With r2SCAN on r2SCAN+rVV10 geometries, we obtain for a surface Zn atom (bonded to 4 O; 1.3 Å below the adsorbate-free surface's top heavy atom; one of 2 alike) beside intact adsorbed acetic acid on hydroxylated wurtzite ZnO(0001), with 5.6 bridging OH per nm² (coverage 0.92 per nm²) (remark: the slab has an unscreened polarization field; at best metastable, as a reacted form is lower; a bond of the surface opens) a Zn Bader charge (ground state) of 1.29 e, a Zn Bader charge (core-hole state, incl. hole charge) of 1.87 e and a spread of the Zn 2p3/2 initial-state shifts across like atoms (highest minus lowest) of 0.16 eV.
With r2SCAN on r2SCAN+rVV10 geometries, we obtain for a surface Zn atom (bonded to 4 O; 1.8 Å below the adsorbate-free surface's top heavy atom) beside reacted AlMe2Cl (split into CH3AlCl (on O) and CH3 (on O)) on InGaZnO$_{4}$ (amorphous, bare surface) (coverage = 0.86/nm2) (remark: one small patch, and a learned potential made the glass; other products may be lower) a Zn Bader charge (ground state) of 1.30 e and a Zn Bader charge (core-hole state, incl. hole charge) of 1.88 e.